Calculated properties

LiRbTeF6 (space group P312) / r2SCAN / ρ_calc: 3.460 g/cm3 / mean distance to the closest neighbouring atom: 2.144 angstrom / cell length a: 5.497 angstrom / length of lattice vector c: 6.125 angstrom / F-site bond length averaged over the 2 nearest neighbours: 2.069 angstrom
V3HfS3Se5 (space group Pm) / r2SCAN+D3(BJ) / ρ_calc: 5.559 g/cm3 / mean distance to the closest neighbouring atom: 2.427 angstrom / cell length a: 6.033 angstrom / b-axis length: 3.428 angstrom / length of lattice vector c: 11.88 angstrom / conventional unit cell angle β: 90.12 degrees
Zr3HfSb2 (space group P1) / r2SCAN / ρ_calc: 8.560 g/cm3 / mean distance to the closest neighbouring atom: 2.923 angstrom / cell length a: 5.847 angstrom / b-axis length: 5.847 angstrom / length of lattice vector c: 8.418 angstrom / average bond length from Zr to its 5 closest atoms: 2.955 angstrom
Pt2V (space group I4/mmm) / r2SCAN / ρ_calc: 16.57 g/cm3 / mean distance to the closest neighbouring atom: 2.647 angstrom / cell length a: 3.260 angstrom / length of lattice vector c: 8.322 angstrom / V-site bond length averaged over the 10 nearest neighbours: 2.693 angstrom